Simulation summary

Formula  System  Method  Remark  Result
Si(001)-(2×1) with no spectator adsorbates around the reaction site  reaction C(CH3)3* → H* + CH2C(CH3)2(g) (β-hydride elimination; the group's β H atom goes to a surface Si atom that is two bonds from its site) at the two atoms of one dimer (Si-C(CH3)3 and Si-H), periodic surface cell, 2.36 nm²  r2SCAN+rVV10  not checked against measurements; a state with two lone dangling bonds may have a lower, spin-polarized form  activation barrier 1.91 eV; reverse barrier (from the adsorbed products) 1.15 eV; overall barrier (largest rise from any state to a later one, desorption included) 1.91 eV
methylated amorphous SiO2 (a model of SiOCH), with 2.8 Si-CH3 and 1.4 OH per nm²  reaction butanal → C4H8O(CH3)* (in which the surface's Si-C bond parts, with what it took from the surface in brackets), 1.45 nm² cell  rev-vdW-DF2//r2SCAN+rVV10  r2SCAN+rVV10 missed its lab check on barriers; one patch of a glass that a learned potential made; the slab may have a lower form  activation barrier (from the adsorbed state) 2.66 eV; transition-state energy (relative to the separated reactants) 1.86 eV